Calculated properties

PBE0-D3(BJ)/SMD//B3LYP-D4 run on Si–Si backbond rupture by OH⁻ in an aqueous medium at a Si(111) site modeled as a SiH-Si corner of a Si10 cage with H termination, 3 additional explicit water molecules, 1 M etchant, direct pathway without adduct formation (remark: this method missed its lab check) finished: ΔG‡(25 °C, largest rise from reactants or any earlier minimum) = 69.2 kJ mol⁻¹, log10 of the per-bond transition state theory rate in s⁻¹ at 25 °C in 1 M etchant = 0.7
DLPNO-CCSD(T)/CBS//B3LYP-D4 plus ωB97M-V/SMD solvation run on the aqueous cleavage of the Si-O bond of SiH2(OH)-OSiH3 (a cluster model of hydrogen silsesquioxane) by F⁻, 3 further explicit waters, etchant at 1 mol/L, associative path (remark: this method missed its lab check; rough, as its top isn't a saddle) finished: ΔG‡(25 °C, largest rise from reactants or any earlier minimum) = 65.3 kJ mol⁻¹, log10 of the per-bond transition state theory rate in s⁻¹ at 25 °C in 1 M etchant = 1.4
ωB97M-V/SMD//B3LYP-D4 run on the aqueous cleavage of the Si-O bond of Si(OSiH3)(OH)2-OSiH3 (a cluster model of SiO2) by water (helped by NH4⁺), 3 further explicit waters, etchant at 1 mol/L, an alternative to the lowest path found, associative path (remark: this method missed its lab check) finished: ΔG‡(25 °C, largest rise from reactants or any earlier minimum) = 95.1 kJ mol⁻¹
ωB97M-V/C-PCM//B3LYP-D4 run on aqueous In–As oxidation reaction between Br₂ and the InCl₂(H₂O)–AsH₂ molecular cluster model of InAs, extra explicit H2O: 3, etchant: 1 mol/L, mechanism: one-step oxidation (remark: this method missed its lab check; rough, as its top isn't a saddle; the metal has fewer neighbors than in many solids, so may react far more easily than its film; the metal may hold too few waters; ωB97M-V's barriers on metals are below measured ones) finished: ΔG‡(25 °C, largest rise from reactants or any earlier minimum) = 17.4 kJ mol⁻¹, log10 of the per-bond transition state theory rate in s⁻¹ at 25 °C in 1 M etchant = 9.8